Simulation summary

* LiBiCu2O4 (space group P4/nmm): r2SCAN Néel temperature 50 K, mean-field transition temperature T_MF 98 K, spin-wave bandwidth 112 meV, max. magnon speed 55 km s⁻¹, slowest spin-wave velocity v_sw 24 km s⁻¹